Simulation summary

Within r²SCAN+U, CsNpVBr6 [P312] is found to have a magnetization of 0.22 T. TlBaUSe4 [I4mm] was studied in r²SCAN+rVV10, where its d_NN(U–Se) equals 2.64 angstrom, its d_NN(Tl–Se) equals 3.08 angstrom and its d_NN(Ba–Se) equals 3.17 angstrom. As measured, Rb2SiF6 (Fm-3m) has a formation enthalpy of -2838 kJ/mol (single crystal, 298 K). Rb2SiF6 [Fm-3m] was studied in r²SCAN, where its formation energy from the elements equals -3.42 eV/atom. Within r²SCAN+rVV10, Ba2GaPuS5 [Cmc21] is found to have a magnitude of the Pu spin magnetic moment with spin-orbit coupling of 4.45 μ_B.